DFT results

- hexagonal LiCaAs (space group P-6m2): SCAN+rVV10 electron band mass 0.60 m₀
- MoO3-II (space group P21/m), +4.5% shear strain between [100] and [010]: LDA (remark: doubtful) electron band mass 1.06 m₀
- trigonal Cd5HgS2Te4 (space group P3m1): TASK electron band mass 0.15 m₀
- monoclinic C4H4N8 (space group P21/c): r2SCAN+D4 electron band mass 1.64 m₀
- orthorhombic Mg3TeSe2 (space group Immm): WC (remark: doubtful) electron band mass 0.25 m₀
- tetragonal CdB2O4 (space group I4/m), -3.6% uniaxial strain along [001]: rev-vdW-DF2 electron band mass 0.63 m₀
- orthorhombic CBr4N2S3 (space group Pna21), at 3 GPa: r2SCAN+D3(BJ) electron band mass 3.33 m₀
- KNiSbBr2Cl4 (space group C2): HSE electron band mass 3.92 m₀